Calculated properties

Pt2Au3 (R-3m); PBEsol; lowest zone-center optical phonon frequency (negative if imaginary): 32.99 1/cm